Q: What does r2SCAN give for L10 NiPt (remark: doubtful: it includes the strain energy of another functional's geometry)?
A: The alloy formation energy referenced to the Fm3̄m phases of nickel and platinum is -135.5 meV per atom.